Calculated properties

Y on Al's site next to interstitial N in wurtzite AlN (P63mc) (charge 0, spin 1/2, about Cs symmetry, nucleus: N with 4 Al at 1.88 to 1.91 Å, 2.79 Å from the atom with the most spin, mean of 2 alike) was studied in HSE, where its isotropic part of the nitrogen-14 hyperfine tensor equals 5.59 MHz, its ¹⁴N anisotropic hyperfine constant b (A∥ = a + 2b) equals 1.54 MHz, its e²Qq/h (¹⁴N) equals 0.42 MHz, its EFG asymmetry (Vxx − Vyy)/Vzz equals 0.70, its spin density integrated over the atom's Voronoi cell equals 0.027 electrons and its s contribution to the site's PAW-sphere spin magnetisation equals 0.002 electrons.
Within HSE, a Rh_i center in α-gallium nitride (charge +1, spin 1, about C3v symmetry, nucleus: N with 4 Ga at 1.92 to 2.13 Å and 1 Rh at 2.22 Å, 2.22 Å from the atom with the most spin, mean of 3 alike) is found to have an isotropic part of the nitrogen-14 hyperfine tensor of 12.7 MHz, a ¹⁴N anisotropic hyperfine constant b (A∥ = a + 2b) of 1.75 MHz, an e²Qq/h (¹⁴N) of 1.03 MHz, an EFG asymmetry (Vxx − Vyy)/Vzz of 0.01, a spin density integrated over the atom's Voronoi cell of 0.059 electrons and a s contribution to the site's PAW-sphere spin magnetisation of 0.008 electrons.
Within r2SCAN on HSE06 geometries, Si on B's site next to a vacancy of N in h-BN (P63/mmc) (at the measured lattice, charge -1, spin 1/2, about C2 symmetry, nucleus: N with 3 B at 1.40 to 1.44 Å, 2.76 Å from the atom with the most spin, mean of 2 alike) (remark: in a test radical the isotropic part was over 25% off the all-electron value) is found to have an isotropic part of the nitrogen-14 hyperfine tensor of 4.53 MHz and a ¹⁴N anisotropic hyperfine constant b (A∥ = a + 2b) of 1.50 MHz.